DFT results

formula & symmetry & case & functional & remark & result \\
\hline
In2GaAlN4 & Pm & - & GFN1-xTB (tight binding) & - & Voigt–Reuss–Hill shear modulus 36.57 GPa; isotropic Young's modulus in the Voigt–Reuss–Hill (VRH) scheme 96.17 GPa; energy of mixing ΔE$_{mix}$ (reference states: Ga$_3$AlN$_4$ and In$_3$AlN$_4$, both in space group Pm) -60.10 meV atom⁻¹; Hill-averaged Poisson ratio 0.315; H$_V$ (empirical estimate) 5.522 GPa; polycrystalline longitudinal sound velocity 5.007 km/s \\
Fe$_4$Ni (0 1 0) & Fmmm & 8.0 Å slab & DFT (PBEsol) & - & electronic density of states near the Fermi level (within about 0.2 eV) 0.962 states/eV per atom; degree of spin polarisation around E$_F$ -54.08 %; max. atomic spin moment m$_s$ 2.857 μ_B \\
wurtzite HgSe & P63mc & (11-20) surface, 8.9 Å film & DFT (PBE) & - & surface formation energy 0.09 J m⁻² \\
Al$_3$Li & - & (100)-oriented film, with a thickness of about 10 Å & DFT (r2SCAN) & - & electronic density of states near the Fermi level (within about 0.2 eV) 0.361 states/eV per atom \\
Cd$_4$MgSe$_3$Te$_2$ (11$\bar{2}$0) & R3m & 8.8 Å slab & WC & - & ionization potential 5.65 eV \\
ordered Hf$_{0.8}$Ti$_{0.2}$Se$_2$ & C2/m & 2D slab, 1L & DFT-LDA & doubtful: it includes the strain energy of another functional's geometry & formation energy -1.25 eV/atom \\
Au$_4$Mn (1 1 0) & I4/m & 4.6 Å slab & DFT (PBEsol) & doubtful: the result may have an error that comes from the set-up or the analysis & max. atomic spin moment m$_s$ 3.935 μ_B \\
F$_6$KRbZr & P$\bar{3}$m1 & - & PET-MAD-S 1.6 (machine-learned potential) & - & atomic volume 16.5 Å3/atom \\
GeSSe & P3m1 & N$_{\mathrm{S}}$ defect, substituted fraction x = 1/9 & PBEsol+D3(BJ) & - & calculated gap between the highest occupied and lowest unoccupied levels 0.000 eV \\
Y2HfGeO7 & Cm & (010) surface, 9.3 Å film & DFT (PBEsol) & - & nearest-neighbor distance averaged over all atoms 1.903 Å; z$_{max}$ − z$_{min}$ of the slab's atomic positions 8.161 Å; shortest interatomic distance d$_{min}$ 1.737 Å \\
GaAlN2 & P3m1 & neutral Al vacancy, 36-atom cell, from the pure elements & PW91 & doubtful: it includes the strain energy of another functional's geometry & defect formation energy 8.98 eV \\
CoLiN$_2$Sr$_2$ & P4$_2$/mnm & Li$_{\mathrm{Co}}$ (q = 0) defect, cell size N$_{atoms}$ = 24 & TPSS & - & net μ$_{spin}$ per cell 6 μ_B; max. atomic spin moment m$_s$ 1.551 μ_B \\